## tetragonal LiHf3N4 in I4/mmm, No. 139
r2SCAN results
contrast of the reflectance between polarisations at 555 nm: 14 points

## CsSbP2S6 in P3, (11-21) surface
r²SCAN+rVV10 results
surface energy: 0.24 J/m2

## MgNiO2 in R-3m, temperature: 300, mass of: Mg, mass: 58.7
Boltzmann equation in r²SCAN+U, with Mg's mass set to 58.7 results
mean width of the phonons, as a share of their frequency, at 300 K by the Boltzmann equation in r2SCAN+U, with one element's mass changed: 1.66 %
share of the lattice thermal conductivity that is tunnelling between modes at 300 K by the Boltzmann equation in r2SCAN+U, with one element's mass changed: 0.99 %
share of the heat-carrying phonons' scattering that is by four-phonon collisions at 300 K by the Boltzmann equation in r2SCAN+U, with one element's mass changed: 5.6 %
free path beyond which half of the heat is carried at 300 K by the Boltzmann equation in r2SCAN+U, with one element's mass changed: 76.2 nm

## trigonal Ge2Si5As in P-3m1, No. 164, temperature: 300
Boltzmann equation in r²SCAN+D4 results
mean lattice thermal conductivity at 300 K by the Boltzmann equation in r2SCAN: 32.21 W/(m K)
lattice thermal conductivity in r2SCAN with dispersion forces at 300 K in the worst direction: 2.57 W/(m K)
ratio of the best direction's lattice thermal conductivity to the worst's at 300 K by the Boltzmann equation in r2SCAN: 18.27
mean width of the phonons, as a share of their frequency, in r2SCAN with dispersion forces at 300 K: 0.3 %
share of the lattice thermal conductivity that is tunnelling between modes at 300 K by the Boltzmann equation in r2SCAN: 1.00 %